Within HISS, Co on Si's site near the interface of pseudomorphic Si0.75Ge0.25 on Si(001) (2.1 Å into the Si0.75Ge0.25 from interface 1, at a site bonded to 4 Si) (remark: one site in one model) is found to have a (0/-1) charge transition level above the VBM of Si<sub>0.75</sub>Ge<sub>0.25</sub> of 0.41 eV and a (-1/-2) charge transition level above the VBM of Si<sub>0.75</sub>Ge<sub>0.25</sub> of 0.80 eV.

interstitial H near the interface of SiO2 on relaxed Si0.75Ge0.25(001) (8.6 Å into the Si0.75Ge0.25 from interface 1, bonded to 2 Si at charge +1, bonded to 1 Si at charge -1) was studied in HISS (remark: one site in one model; its depth differs with its charge; the same calculation in HSE06 missed its lab check), where its (+1/-1) charge transition level above the VBM of Si<sub>0.75</sub>Ge<sub>0.25</sub> equals 0.77 eV.